PBE gives TaNbN2 (No. 187) (+1% [0001] uniaxial strain) a near-Fermi-level density of states (DOS, window half-width ≈ 0.2 eV) of 0.058 states/eV per atom, an energy relative to the unstrained structure of 2.320 meV per atom and a uniaxial stress σ (positive in tension) of 7.274 GPa. r²SCAN+rVV10 predicts that vanadium(III) oxychloride (No. 59) ((001) plane strained biaxially by +2.25%) has a magnetization M of 0.7 μ_B/atom.